r2SCAN predicts that an O atom (neighbours Ga at 1.93 Å (which has 4 O), In at 2.20 Å (4 O), In at 2.31 Å (6 O), In at 2.35 Å (6 O); 2.48 Å from the defect) at an O vacancy with one H 3.6 Å away (charge 0; as H on metal; the missing O was bonded to 1 In, 1 Ga and 1 Zn; the metals nearest to the vacant site are In at 1.9 Å, In at 2.0 Å, In at 2.1 Å, In at 3.3 Å and In at 3.8 Å) in amorphous phase of In-Ga-Zn-O with 2:1:2 cation stoichiometry (remark: not checked against measurements; a learned potential made the glass; this form is never the stable one in HSE06) has an isotropic ¹⁷O hyperfine coupling of -56.7 MHz, a principal ¹⁷O hyperfine value (smallest in size) of -46.6 MHz, a principal ¹⁷O hyperfine value (middle in size) of -46.6 MHz and a principal ¹⁷O hyperfine value (largest in size) of -77.1 MHz.

LAK on r2SCAN geometries gives an O atom (neighbours Ga at 1.85 Å (which has 4 O), Ga at 1.88 Å (3 O), In at 2.37 Å (6 O), In at 2.62 Å (6 O); 3.55 Å from the defect) at an O vacancy holding one H (charge 0; as H on metal; the missing O was bonded to 3 Ga; nearest metals Ga at 1.7 Å, Ga at 1.9 Å, Ga at 2.2 Å, Ga at 3.0 Å and Zn at 3.4 Å) in a-InGaZnO₄ obtained at a quenching rate of 3 K ps⁻¹ (remark: not checked against measurements; a learned potential made the glass; this form is never the stable one in HSE06) an isotropic ¹⁷O hyperfine coupling of -50.6 MHz, a principal ¹⁷O hyperfine value (smallest in size) of -39.0 MHz, a principal ¹⁷O hyperfine value (middle in size) of -39.1 MHz and a principal ¹⁷O hyperfine value (largest in size) of -73.6 MHz.